compound & symmetry & theory & remark & net spin moment [μB/atom] \\
\hline
Mg$_7$InV$_8$O$_{16}$ & P-1, triclinic & HSE & - & 0.0 \\
Ti$_7$SnV$_{16}$O$_{32}$ & I-42m, tetragonal & r2SCAN+U & - & 0.0 \\
TiGeTe$_4$ & Cmc2$_1$, orthorhombic & vdW-DF3-opt2 & - & 0.0 \\
calcium scandium oxide & Pnma, orthorhombic & r2SCAN+rVV10 & - & 0.0 \\
In$_4$Se$_3$S$_2$ & C2/m, monoclinic & r2SCAN+rVV10 & - & 0.0 \\
Sc$_8$OsIn$_{23}$ & P4/mmm, tetragonal & r²SCAN & - & 0.0 \\
Ba$_{16}$Sn$_7$SiS$_{32}$ & P1, triclinic & r2SCAN+rVV10 & - & 0.0 \\
YCrSbO$_6$ & P-31c, trigonal & r2SCAN+U & - & 0.2 \\
Ti$_3$Bi & Cmcm, orthorhombic & GGA-PBEsol & - & 0.0 \\
IrAg3 & Cmmm & r²SCAN & the magnetic order is undecided & 0.1 \\
Lu$_2$FeAl$_3$ & R-3m, rhombohedral & r²SCAN & - & 0.4 \\
CaMgAl & Imma, orthorhombic & r²SCAN & - & 0.0 \\
CaSnSe$_2$ & P4/mmm, tetragonal & r2SCAN+rVV10 & - & 0.0 \\
RbCuPdSe$_5$ & P2$_1$/m, monoclinic & r2SCAN+rVV10 & - & 0.0 \\
Nb$_3$Al$_2$ & P4/mbm, tetragonal & r²SCAN & - & 0.0 \\
V$_3$Te$_2$ & I4/mmm, tetragonal & r2SCAN+rVV10 & - & 0.2 \\
Cu3Ir3S8 & R-3m & r²SCAN & - & 0.0 \\
Hf$_3$Zr$_2$Ge$_3$ & P6$_3$/mcm, hexagonal & r²SCAN & - & 0.0 \\
Ca$_7$MgPt$_{24}$O$_{48}$ & Cmmm, orthorhombic & r²SCAN & - & 0.0 \\
bismuth copper selenium oxide & P4/nmm, tetragonal & HSE & - & 0.0 \\
Cu$_3$Mo$_2$O$_9$ & P-1, triclinic & HSE & - & 0.0 \\
Mg$_3$FeO$_4$ & Pm-3m, cubic & r2SCAN+U & - & 0.0 \\
AlTi$_2$V$_2$N$_3$ & P6$_3$/mmc, hexagonal & r2SCAN+rVV10 & - & 0.0 \\
YZrBi & I4/mmm, tetragonal & GGA-PBEsol & - & 0.0 \\